DFT results

| crystal | symmetry | method | result |
|---|---|---|---|
| MnSiF6 | R-3 | r2SCAN+U, quasi-harmonic to first order | r2SCAN+U mean linear CTE at 300 K 24.6 ppm/K; average Grüneisen parameter at 300 K (r2SCAN+U) 0.59; thermal pressure coefficient (∂P/∂T)_V at 300 K (r2SCAN+U) 1.54 MPa/K; lattice thermal expansion coefficient d(ln a)/dT at T = 300 K (r²SCAN+U) 38.5 ppm/K; α_b at 300 K from r2SCAN+U 38.5 ppm/K; c-axis thermal expansion coefficient at 300 K (r2SCAN+U) -3.3 ppm/K |
| Gd2Cu(SO4)2(TeO3)2 | P-1 | r2SCAN+U, quasi-harmonic to first order | r2SCAN+U mean linear CTE at 300 K 13.6 ppm/K; mean α_L (r²SCAN+U, 300–1000 K) 14.8 ppm/K; average Grüneisen parameter at 300 K (r2SCAN+U) 0.99; thermal pressure coefficient (∂P/∂T)_V at 300 K (r2SCAN+U) 2.13 MPa/K |